Simulation summary

When MnGe4 in Im-3m is calculated with LDA, the formation energy is 0.16 eV per atom.

We ran RPA@r2SCAN on rhombohedral perovskite BiAlO3 and found that its formation energy is -2.33 eV per atom.

When ZrTa2C in P6_3/mmc is calculated with LDA (remark: doubtful: it includes the strain energy of another functional's geometry), the formation energy is -0.33 eV per atom.

When CrMo2Si in Ama2 is calculated with HSE06, the formation energy is -0.02 eV per atom.

When YAgSe2 in P2_12_12_1 is calculated with LDA (remark: doubtful: it includes the strain energy of another functional's geometry), the formation energy is -1.18 eV per atom.

When In2Ga2P3Sb in Cmm2 is calculated with SG4, the formation energy is -0.14 eV per atom.

We ran RPA@r2SCAN on K2AlH5 in P4/mmm and found that its formation energy is -0.32 eV per atom.

When Pb3ZnSe2Te2 in R-3m is calculated with PBEsol, the formation energy is -0.36 eV per atom.

We ran PET-MAD-S 1.6 (machine-learned potential) on Hf4RhAu in P4/mmm and found that its formation energy is -0.54 eV per atom.

We ran MACE-MPA-0 (machine-learned potential) on AgAlSeTe in Cc and found that its formation energy is -0.50 eV per atom.

We ran r2SCAN+rVV10 on RuRh2Pt in I-4m2 and found that its formation energy is 0.01 eV per atom.

We ran LDA on RhCu5 in R32 (remark: doubtful: it includes the strain energy of another functional's geometry) and found that its formation energy is 0.06 eV per atom.